{"formula": "V2PtNi3", "sg": "P4/mmm", "xc": "hybrid DFT (HSE06)", "stiffness matrix element C33 [GPa]": 328.0, "stiffness matrix element C44 [GPa]": 107.2, "νH": 0.352, "longitudinal wave velocity of the polycrystalline aggregate [km/s]": 5.577, "polycrystalline shear wave velocity [km/s]": 2.668, "elastic-constant Debye temperature TD [K]": 389.5}
{"formula": "Hf2SiGeO8", "sg": "I-4m2, no. 119", "xc": "DFT (r2SCAN)", "stiffness matrix element C33 [GPa]": 485.6, "stiffness matrix element C44 [GPa]": 105.0, "νH": 0.302, "longitudinal wave velocity of the polycrystalline aggregate [km/s]": 7.180, "polycrystalline shear wave velocity [km/s]": 3.822, "elastic-constant Debye temperature TD [K]": 569.8}
{"formula": "Sr5La", "sg": "P4/mmm, no. 123", "xc": "DFT (PBEsol)", "stiffness matrix element C33 [GPa]": 19.50, "stiffness matrix element C44 [GPa]": 13.49, "νH": 0.275, "longitudinal wave velocity of the polycrystalline aggregate [km/s]": 2.734, "polycrystalline shear wave velocity [km/s]": 1.524, "elastic-constant Debye temperature TD [K]": 138.9}
{"formula": "Ca2PdAu3In2", "sg": "P3m1, no. 156", "xc": "DFT (r2SCAN)", "stiffness matrix element C33 [GPa]": 106.2, "stiffness matrix element C44 [GPa]": 28.09, "νH": 0.338, "longitudinal wave velocity of the polycrystalline aggregate [km/s]": 3.477, "polycrystalline shear wave velocity [km/s]": 1.718, "elastic-constant Debye temperature TD [K]": 205.6}
{"formula": "Cr4AuGeC2", "sg": "P-6m2, no. 187", "xc": "hybrid DFT (HSE06)", "stiffness matrix element C33 [GPa]": 342.2, "stiffness matrix element C44 [GPa]": 63.35, "νH": 0.324, "longitudinal wave velocity of the polycrystalline aggregate [km/s]": 6.044, "polycrystalline shear wave velocity [km/s]": 3.086, "elastic-constant Debye temperature TD [K]": 461.3}
{"formula": "Hf5C4O", "sg": "R-3m, no. 166", "xc": "DFT (r2SCAN)", "stiffness matrix element C33 [GPa]": 430.6, "stiffness matrix element C44 [GPa]": 153.3, "νH": 0.211, "longitudinal wave velocity of the polycrystalline aggregate [km/s]": 5.960, "polycrystalline shear wave velocity [km/s]": 3.605, "elastic-constant Debye temperature TD [K]": 512.4}
{"formula": "ReCo3", "sg": "P63/mmc", "case": "on the lattice of ReIr3", "xc": "DFT (PBEsol)", "stiffness matrix element C33 [GPa]": 206.3, "stiffness matrix element C44 [GPa]": 61.34, "largest atomic spin magnetic moment [μ_B]": 0.828, "νH": -0.044, "longitudinal wave velocity of the polycrystalline aggregate [km/s]": 3.316, "polycrystalline shear wave velocity [km/s]": 2.394}
{"formula": "NbW2MoS8", "sg": "P3m1", "xc": "r²SCAN+rVV10", "stiffness matrix element C33 [GPa]": 51.22, "stiffness matrix element C44 [GPa]": 13.62, "νH": 0.234}
{"formula": "Ni2Mn", "sg": "P-3m1, no. 164", "xc": "DFT (LDA)", "remark": "not the ground state", "stiffness matrix element C33 [GPa]": 324.0, "stiffness matrix element C44 [GPa]": 39.36, "largest atomic spin magnetic moment [μ_B]": 2.048, "MAE (positive for easy axis) [meV atom⁻¹]": 0.090, "magnetocrystalline anisotropy constant K (K > 0 for an easy axis) [MJ/m³]": 1.399, "mL (most magnetic element) [μ_B]": -0.002}
{"formula": "RbCuC2", "sg": "P4_2/mmc, no. 131", "xc": "DFT (PBEsol)", "stiffness matrix element C33 [GPa]": 17.12, "stiffness matrix element C44 [GPa]": 2.88, "νH": 0.299}
{"formula": "Y2CuO4", "sg": "I4/mmm, no. 139", "xc": "DFT (r2SCAN)", "stiffness matrix element C33 [GPa]": 266.8, "stiffness matrix element C44 [GPa]": 30.95, "νH": 0.315, "longitudinal wave velocity of the polycrystalline aggregate [km/s]": 6.522, "polycrystalline shear wave velocity [km/s]": 3.388, "elastic-constant Debye temperature TD [K]": 489.3}
{"formula": "Ti2SnSe6", "sg": "P-31m, no. 162", "case": "with the lattice vectors of Hf2SnSe6", "xc": "rev-vdW-DF2", "stiffness matrix element C33 [GPa]": 9.03, "stiffness matrix element C44 [GPa]": 5.30, "νH": 0.360}
{"formula": "rubidium niobate", "sg": "R3m, no. 160", "case": "with the lattice vectors of KNbO3", "xc": "DFT (r2SCAN)", "stiffness matrix element C33 [GPa]": 273.7, "stiffness matrix element C44 [GPa]": 41.32, "νH": 0.337, "longitudinal wave velocity of the polycrystalline aggregate [km/s]": 6.164, "polycrystalline shear wave velocity [km/s]": 3.058, "elastic-constant Debye temperature TD [K]": 434.5}
{"formula": "MgCoPb", "sg": "P4/nmm, no. 129", "xc": "DFT (r2SCAN)", "stiffness matrix element C33 [GPa]": 132.6, "stiffness matrix element C44 [GPa]": 14.96, "νH": 0.308}
{"formula": "Ru2RhAl4", "sg": "R-3m, no. 166", "xc": "DFT (PBEsol)", "stiffness matrix element C33 [GPa]": 289.0, "stiffness matrix element C44 [GPa]": 46.59, "νH": 0.328, "longitudinal wave velocity of the polycrystalline aggregate [km/s]": 6.234, "polycrystalline shear wave velocity [km/s]": 3.157, "elastic-constant Debye temperature TD [K]": 431.4}
{"formula": "MgSc2GeO6", "sg": "R3, no. 146", "case": "with the lattice vectors of MgSc2HfO6", "xc": "DFT (r2SCAN)", "stiffness matrix element C33 [GPa]": 193.2, "stiffness matrix element C44 [GPa]": 64.96, "νH": 0.235, "longitudinal wave velocity of the polycrystalline aggregate [km/s]": 7.242, "polycrystalline shear wave velocity [km/s]": 4.263, "elastic-constant Debye temperature TD [K]": 621.9}
{"formula": "Cs2PbCl5Br", "sg": "I4mm, no. 107", "xc": "DFT (r2SCAN)", "stiffness matrix element C33 [GPa]": 17.41, "stiffness matrix element C44 [GPa]": 8.20, "νH": 0.271, "longitudinal wave velocity of the polycrystalline aggregate [km/s]": 2.245, "polycrystalline shear wave velocity [km/s]": 1.258, "elastic-constant Debye temperature TD [K]": 129.3}
{"formula": "Y3Ru2Al", "sg": "P4/mmm, no. 123", "xc": "DFT (r2SCAN)", "stiffness matrix element C33 [GPa]": 128.3, "stiffness matrix element C44 [GPa]": 44.87, "νH": 0.288, "longitudinal wave velocity of the polycrystalline aggregate [km/s]": 4.885, "polycrystalline shear wave velocity [km/s]": 2.666, "elastic-constant Debye temperature TD [K]": 320.9}
{"formula": "Ba2CoCuN", "sg": "P4/mmm, no. 123", "xc": "BEEF-vdW", "stiffness matrix element C33 [GPa]": 202.8, "stiffness matrix element C44 [GPa]": 17.17, "νH": 0.278, "longitudinal wave velocity of the polycrystalline aggregate [km/s]": 3.970, "polycrystalline shear wave velocity [km/s]": 2.203, "elastic-constant Debye temperature TD [K]": 254.4}
{"formula": "AuRhO2", "sg": "P6_3/mmc, no. 194", "xc": "DFT (r2SCAN)", "stiffness matrix element C33 [GPa]": 394.6, "stiffness matrix element C44 [GPa]": 29.81, "νH": 0.377, "longitudinal wave velocity of the polycrystalline aggregate [km/s]": 4.870, "polycrystalline shear wave velocity [km/s]": 2.161, "elastic-constant Debye temperature TD [K]": 310.8}
{"formula": "Nb4Au3", "sg": "P6/mmm, no. 191", "xc": "HISS", "stiffness matrix element C33 [GPa]": 341.3, "stiffness matrix element C44 [GPa]": 78.01, "νH": 0.350, "longitudinal wave velocity of the polycrystalline aggregate [km/s]": 4.685, "polycrystalline shear wave velocity [km/s]": 2.251, "elastic-constant Debye temperature TD [K]": 289.4}
{"formula": "CdSiH6", "sg": "R-3", "xc": "DFT (PBEsol)", "stiffness matrix element C33 [GPa]": 69.15, "stiffness matrix element C44 [GPa]": 24.56, "νH": 0.171, "longitudinal wave velocity of the polycrystalline aggregate [km/s]": 3.850, "polycrystalline shear wave velocity [km/s]": 2.425, "elastic-constant Debye temperature TD [K]": 380.1}
{"formula": "SnSi4", "sg": "I41/amd", "case": "on the lattice of GeSi4", "xc": "DFT (PBEsol)", "stiffness matrix element C33 [GPa]": 157.1, "stiffness matrix element C44 [GPa]": 54.17, "νH": 0.330, "longitudinal wave velocity of the polycrystalline aggregate [km/s]": 6.873, "polycrystalline shear wave velocity [km/s]": 3.463, "elastic-constant Debye temperature TD [K]": 422.3}
{"formula": "ZrNiZnSi2", "sg": "I-4m2, no. 119", "xc": "DFT (r2SCAN)", "stiffness matrix element C33 [GPa]": 257.8, "stiffness matrix element C44 [GPa]": 76.32, "νH": 0.292, "longitudinal wave velocity of the polycrystalline aggregate [km/s]": 6.361, "polycrystalline shear wave velocity [km/s]": 3.447, "elastic-constant Debye temperature TD [K]": 471.4}